Within PBE, MoSiC2 in P63mc (remark: without LO-TO splitting) is found to have a highest-frequency Γ mode without LO–TO splitting of 760 cm-1.
A neutral Pt-on-Ag antisite defect in Sr2PtAgAs2 (strontium platinum silver arsenide) in P-6m2 (relative to the pure elements, supercell of 24 atoms) was studied in PBE (remark: doubtful: it includes the strain energy of another functional's geometry), where its E_form equals -0.8 eV.
A (001)-oriented surface of Sr-Ag-Hg compound SrAg2Hg in Cmcm (slab thickness = 3.8 Å) was studied in RPBE, where its density of states within about 0.2 eV of the Fermi energy equals 0.477 states/eV per atom.
A neutral Ag vacancy in phi-AgIn2 in I4/mcm (24-atom cell) was studied in PBE, where its mean radial shift ⟨Δr⟩ of the defect's first neighbours (negative if inward) equals -0.097 angstrom and its largest displacement of a host atom equals 0.108 angstrom.
Within SevenNet-0 (machine-learned potential), WMoGeSi3 in Cm is found to have a B0 of 200 GPa.
Al2InGa3As6 (aluminum indium gallium arsenide) in P31m was studied in PBEsol, where its maximum zone-centre vibrational frequency of the computational cell equals 360.5 cm-1 and its excess enthalpy over a mechanical mixture of P3m1 InGaAs2 and P3m1 AlGaAs2 equals -4.734 meV/atom.
A sheet of 3R-MoS2 in R3m (1 layer) was studied in PBE+D3(BJ), where its calculated band-gap energy equals 1.8 eV.
Within PBEsol, Ti3MoSi2C6 in C2 is found to have a ΔHf of 0.1 eV per atom.